Calculated properties

r²SCAN gives wurtzite GaN with La on 16.7% of the cation sites ((0001) film at -2% biaxial strain, one quasi-random Ga40La8N48 cell, single domain) (remark: the same calculation in r2SCAN+rVV10 missed its lab check) a piezoelectric constant d33,f of a clamped film (along its normal) of 1.84 pm/V.
scalar-relativistic r²SCAN predicts that an isolated pair of neutral Ne and Ca atoms (lowest electronic state found, the interaction energy over the bare nuclei's repulsion) (remark: not checked against measurements) has a screening function (0.4 Å apart) of 0.131, a screening function (0.45 Å apart) of 0.110, a screening function (0.5 Å apart) of 0.0902, a screening function (0.6 Å apart) of 0.0600, a screening function (0.7 Å apart) of 0.0412 and a screening function (0.8 Å apart) of 0.0296.
HSE predicts that IrCuAl2 (Cmme) (r2SCAN structure, axes a < c < b) has a ballistic conductance per area (across the (001) plane) of 0.0459 ×10¹⁵ S/m², a ballistic conductance per area (across the (100) plane) of 0.0903 ×10¹⁵ S/m², a ballistic conductance per area (across the (010) plane) of 0.0750 ×10¹⁵ S/m², a ballistic conductance per area (across the (110) plane) of 0.0910 ×10¹⁵ S/m², a ballistic conductance per area (across the (101) plane) of 0.0834 ×10¹⁵ S/m² and a ballistic conductance per area (across the (011) plane) of 0.0589 ×10¹⁵ S/m².
r²SCAN+rVV10 gives Al substituting for Mo in free-standing monolayer 2H-MoSe2 a most stable charge with Fermi level in mid gap of 0.00 e.